Computed values

## the reaction CH3CNC(CH2)CH2* → CH2C(CH2)NCCH2* + H* on Co/Si-terminated CoSi2(110)
optB88-vdW//rev-vdW-DF2 results
remark: not checked against measurements; the surface itself rearranges
ΔE_rxn (species adsorbed separately): 0.31 eV

## the first intermediate in the aqueous cleavage of the Si-N bond of Si(NHSiH3)2(NH2)-NHSiH3 (a cluster model of silicon nitride) by HF with H3PO4, 3 further explicit waters, etchant at 1 mol/L, its parts already together, associative path; at this point: adduct
ωB97M-V/SMD//B3LYP-D4 results
Wiberg bond order (WBO) of the silicon–nitrogen bond to the leaving group: 0.67
net atomic charge of the silicon centre from intrinsic atomic orbitals: 1.75 e
IAO-derived partial atomic charge on the N being displaced: -1.14 e
Wiberg bond index of the newly formed Si–F bond: 0.44

## reaction Ir(C2H4)2(acac)* → Ir(CH3C(O)CC(CH3)O)(C2H4)2* + H* on Ir(111) precovered with 7.4 Si per nm², 1.61 nm² cell, acac: acetylacetonate
optB88-vdW//rev-vdW-DF2 results
remark: the same calculation in rev-vdW-DF2 missed its lab check on clean surfaces' barriers; the clean surface's value is doubtful
coverage-induced shift of the transition-state energy from its clean-surface value, both relative to the gas phase: 0.00 eV

## reaction Ti(N(CH3)2)2Cl2* → Ti(CH3NCH2)(N(CH3)2)Cl2* + H* on Al-terminated γ-TiAl(110) precovered with 7.3 Cl per nm², 1.37 nm² cell
rev-vdW-DF2 results
remark: this method missed its lab check on clean surfaces' barriers; the surface itself rearranges; the layer rearranges into a lower form than its reference; the layer has a lower arrangement that the search missed; the barrier may be too high, as the path starts above the reactants' lowest state; counts from the reactant's rearranged layer; the top may be too high, as its layer is in a higher form than the reactant's; the search may have missed a lower arrangement of the layer; may include a further rebuilding of the surface; the layer is metastable; the barrier may be too low, as DFT didn't follow the whole path
activation barrier relative to the adsorbed reactant: 0.94 eV

## amorphous In-Ga oxide (In:Ga = 1:1), Ga atom (neighbours O at 1.86, 1.87, 2.00 and 2.03 Å; H at 1.65 Å; nearest metal In at 3.05 Å; 1.65 Å from the defect) at an O vacancy holding one H (charge +1; as H on metal; the missing O was bonded to 1 In and 2 Ga; nearest metals Ga at 1.9 Å, In at 2.2 Å, Ga at 2.4 Å, Ga at 2.9 Å and Ga at 3.5 Å)
LAK on r2SCAN geometries results
remark: such values missed their lab check; a learned potential made the glass
⁷¹Ga quadrupole coupling C_Q (eQV_zz/h): 19.5 MHz
EFG tensor asymmetry: 0.77

## amorphous oxide of Ga and Zn in the atomic ratio 5:1, Ga atom (with a share of the trapped electrons; neighbours O at 1.90, 1.91, 1.97 and 2.34 Å; nearest metal Ga at 2.65 Å; 1.53 Å from the defect) at an O vacancy (charge 0; the missing O was bonded to 3 Ga; nearest metals Ga at 1.5 Å, Ga at 1.6 Å, Ga at 2.2 Å, Ga at 3.1 Å and Zn at 3.5 Å)
HSE06 on r2SCAN geometries results
remark: such values missed their lab check; a learned potential made the glass
⁷¹Ga quadrupole coupling C_Q (eQV_zz/h): 20.4 MHz
EFG tensor asymmetry: 0.56

## reaction (Cp)* → cyclo[CCHCHCHCH]* + H* on Al-terminated RuAl(100) precovered with 3.7 I per nm², 1.07 nm² cell
rev-vdW-DF2 results
remark: this method missed its lab check on clean surfaces' barriers
activation barrier relative to the adsorbed reactant: 2.08 eV
reverse barrier referenced to the products adsorbed separately: 1.48 eV
coverage-induced shift of the transition-state energy from its clean-surface value, both relative to the gas phase: 0.53 eV

## amorphous oxide of Ga and Zn in the atomic ratio 1:5, O atom (bonded to 4 Zn; 3.22 Å from the defect) at an O vacancy holding one H (charge +1; as H on metal; the missing O was bonded to 1 Ga and 3 Zn; nearest metals Ga at 1.8 Å, Zn at 2.0 Å, Zn at 2.5 Å, Zn at 2.7 Å and Ga at 3.2 Å)
DFT (r2SCAN) results
remark: such values missed their lab check; a learned potential made the glass
¹⁷O NMR quadrupolar coupling parameter C_Q: -2.53 MHz
EFG tensor asymmetry: 0.71

## Si0.5Ge0.5(100)-(2×1), with one Cl on each dimer atom, etch step (*Ge)2GeCl2 → the surface without it + GeCl2(g) (GeCl2 leaving; once the site has reacted with 1 HCl), at the Ge that starts bonded to Cl at 2.17, Cl at 2.18, Ge at 2.45 and Ge at 2.46 Å, whose 2.45 Å bond breaks, whose 2.46 Å bond breaks, 1.22 nm² cell
RPBE//r2SCAN+rVV10 results
remark: r2SCAN+rVV10 missed its lab check on desorption; includes the strain of a crowded layer; one random arrangement of the alloy
net energy change of the reaction ending in isolated products: -0.11 eV
E_des of the gaseous product: -0.26 eV

## SiC (P63mc), recoiling C atom, 4H polytype, on one of the polytype's inequivalent sites, bonded to 4 Si, 192-atom cell at 0 K, kicked about 3° off [0001], 68° from pointing at a bonded neighbour, on a line that passes 0.2 Å from the Si atom 3.1 Å ahead, one trajectory after a recoil of 97.2 eV
r2SCAN molecular dynamics results
distance between the recoiling atom and its original site 2.28 fs into the recoil: 0.89 Å
distance between the recoiling atom and its original site 3.15 fs into the recoil: 1.23 Å
distance between the recoiling atom and its original site 4.93 fs into the recoil: 1.88 Å
distance between the recoiling atom and its original site 7.28 fs into the recoil: 2.43 Å
distance between the recoiling atom and its original site 10.55 fs into the recoil: 2.30 Å
distance between the recoiling atom and its original site 16.06 fs into the recoil: 2.12 Å

## amorphous In-Ga-Zn oxide (In:Ga:Zn = 3:2:1), O atom (bonded to 2 In and 1 Ga at 1.83 to 2.20 Å), defect-free, quenched sample 5
DFT (r2SCAN) results
remark: such values missed their lab check; a learned potential made the glass
¹⁷O NMR quadrupolar coupling parameter C_Q: 5.09 MHz
EFG tensor asymmetry: 0.69

## first transition state in the aqueous cleavage of the Si-O bond of Si(OSiH3)(OH)F-OSiH3 (a cluster model of SiO2) by F⁻ with NH4⁺, 3 further explicit waters, etchant at 1 mol/L, its parts already together, associative path; at this point: Si-F forms
B3LYP-D4/C-PCM results
distance between the central Si and the leaving O: 1.633 Å
magnitude of the unstable-mode frequency: 134 cm-1
forming Si–F bond distance: 2.168 Å
attack angle relative to the bond to the leaving group: 83 deg

## clean titanium (0001) surface, ordered monolayer of the carboxylic acid C13H26O2 (R-COOH → RCOO* + ½ H2, R = dodecyl), 5.39 molecules per nm², 2 per cell
r2SCAN+rVV10 on rev-vdW-DF2 geometries results
remark: this kind of calculation missed its lab check; r2SCAN+rVV10's magnetism here may be an artefact; such changes were mostly too negative; a carboxylate has bent over, and binds through its carbon too; without spin, though the layer may be magnetic
work-function modification Δϕ due to the coating: -1.66 eV

## monoclinic ZrO2 (P21/c), C on O's site next to Si on Zr's site, charge +1, spin 1/2, on the O site with 4 Zr at a mean 2.21 Å, about C1 symmetry, nucleus: Si with 3 O at 1.64 to 1.67 Å and 1 C at 1.86 Å, part of the defect, 1.86 Å from the atom with the most spin
DD-PBE0 on HSE06 geometries results
remark: this charge is never the stable one; the isotropic part lacks core polarization
A_iso(²⁹Si): 37.8 MHz
anisotropic ²⁹Si hyperfine constant b (A∥ = a + 2b): -3.39 MHz

## bond scission H2O(a) → OH(a) + H(a) on Mo(321) with an ethylbenzene adlayer of 1.2 molecules/nm², 1.67 nm² cell, PhEt: ethylbenzene
r2SCAN+rVV10//rev-vdW-DF2 results
remark: the same calculation in rev-vdW-DF2 missed its lab check on clean surfaces' barriers; any barrier to entering the layer is left out
energy of the activated complex relative to the reactant in the gas phase: -0.49 eV

## zinc-blende GaP (F-43m, #216), Te(P)–O(P) center, charge +1, spin 1/2, about C1 symmetry, nucleus: P with 4 Ga at 2.34 to 2.36 Å, 2.36 Å from the atom with the most spin
hybrid DFT (HSE06) results
remark: this charge is never the stable one; the isotropic part lacks core polarization
isotropic ³¹P hyperfine coupling constant: 76.6 MHz
dipolar ³¹P hyperfine coupling T (A∥ = A_iso + 2T): 13.2 MHz